- C at the asymmetric 52.2° grain boundary (3 -4 0)/(2 -11 10) (Σ75) in CsCl-type NiAl, lowest arrangement found, 4.88 solute atoms per nm²: GGA-PBEsol (remark: not checked against measurements; the solute changed the boundary's structure; a lower structure may exist) average segregation energy per impurity atom with respect to its preferred site in bulk NiAl (negative = favourable) -1.86 eV